* LuGaO₃ in P6₃/mmc: hybrid DFT (HSE06) calculated least direct gap 4.56 eV, calculated band gap with spin-orbit coupling 4.17 eV
* Tl in P63/mmc: DFT (r2SCAN) unscreened plasma energy of free electrons 7.53 eV, least unscreened plasma energy over polarisations 7.00 eV, lowest plasmon 9.81 eV, plasmonic quality −ε1/ε2 at 633 nm 1.1, sunlight absorbed by an opaque piece 21 %, daylight through a 10 nm film 17 %
* K₂SrNi(NO₂)₆ in Fm3̄: r2SCAN+U elastic constant (C11) 84.8 GPa, elastic constant (C12) 14.8 GPa, elastic constant (C44) 12.0 GPa
* TiPd5 in Cmmm: DFT (r2SCAN) colour CIELAB (L*) 85, colour CIELAB (a*) 0.00, colour CIELAB (b*) 1, colour CIELAB (C*) 1
* NaVBr4 in P-1: r2SCAN+U+rVV10 volume 27.5 Å³ per atom
* Nb₂O₂F₃ in C2/c: DFT (r2SCAN) electron mass (along b) 0.83 m_e, electron mass (along c) 1.6 m_e
* Ag6SbO6 in P-31c, 121Sb Mössbauer spectrum: DFT (r2SCAN) isomer shift against InSb (Sb) 7.19 mm/s, quadrupole coupling (Sb) 0.41 mm/s, field gradient Vzz (Sb) -0.93 ×10²¹ V/m², field gradient's asymmetry (Sb) 0.00
* Ni₂Ge in Pmmn: DFT (r2SCAN) field gradient Vzz (Ge) 12.5 ×10²¹ V/m², field gradient's asymmetry (Ge) 0.27, quadrupole coupling size (Ge) 59.2 MHz, highest NQR line (Ge) 9.81 MHz
* MgPd₂Ga in Cmcm: DFT (r2SCAN) interband ε2 (0.5 eV) 60, interband ε2 (0.75 eV) 20, interband ε2 (1 eV) 8.7, interband ε2 (1.25 eV) 4.8, interband ε2 (1.5 eV) 3.3, interband ε2 (2 eV) 4.1
* Zr6AgZn5 in Immm: DFT (r2SCAN) nearest neighbours (Zr–Zn) 2.87 Å, nearest neighbours (Zr–Ag) 2.92 Å
* Fr2CuH3 in C2/c: r2SCAN shifted to the HSE06 gap refractive index at 589 nm (at 9° from a) 2.01, refractive index at 589 nm (nearly perpendicular to the ab plane) 2.04, refractive index at 589 nm (along b) 2.04
* ScCoAsH in P4/nmm: hybrid DFT (HSE06) sizes of the largest moments within atomic spheres (Co) 1.11 μB
* Ti₂NiZn₂ in P4/nmm: DFT (r2SCAN) electrons outside the atoms per formula unit 0.09
* Y₄N₃ in R3̄m: r2SCAN+rVV10 colour CIELAB (L*) 54, colour CIELAB (a*) 15, colour CIELAB (b*) 18, colour CIELAB (C*) 23
* Sc₆RuTe₂ in P6̄2m: DFT (r2SCAN) (remark: elastically unstable) density 5.23 g/cm³
* Na₃FeSe₃ in P2₁/c: DFT (r2SCAN) mean Bader charge (Na) 0.86 e, mean Bader charge (Fe) 0.98 e, mean Bader charge (Se) -1.18 e
* Rb₂Ca(SeO₃)₂ in R3̄m: r2SCAN+rVV10 electron effective mass 1.50 electron masses
* Ti₃RhC₂ in P6₃/mmc: DFT (r2SCAN) bulk modulus 221 GPa
* ordered Ba₀.₅Ca₀.₅ in P4/nmm: DFT (r2SCAN) bulk modulus 11 GPa
* Fe5(PO4)4 in P-1: r2SCAN+U elastic constant (C11) 128 GPa, elastic constant (C12) 66.4 GPa, elastic constant (C13) 44.4 GPa, elastic constant (C22) 183 GPa, elastic constant (C23) 52.4 GPa, elastic constant (C33) 141 GPa
* CaMgIn₄ in Immm: DFT (r2SCAN) volume 26.2 Å³ per atom
* Sr₃Pd₂Ag₃ in Cmcm: DFT (r2SCAN) interband ε2 (0.5 eV) 63, interband ε2 (0.75 eV) 39, interband ε2 (1 eV) 21, interband ε2 (1.25 eV) 16, interband ε2 (1.5 eV) 16, interband ε2 (2 eV) 12
* TmAlSi in Cmcm: DFT (r2SCAN) field gradient Vzz (Al) -1.68 ×10²¹ V/m², field gradient's asymmetry (Al) 0.37, quadrupole coupling size (Al) 5.96 MHz, highest NQR line (Al) 1.74 MHz, field gradient Vzz (Si) -1.95 ×10²¹ V/m², field gradient's asymmetry (Si) 0.96
* C₃H₅N₅ in P2₁/c: r2SCAN+rVV10 electron mass (at 17° from c) 6.0 m_e, electron mass (at 17° from the normal to the bc plane) 14 m_e, electron mass (along b) 16 m_e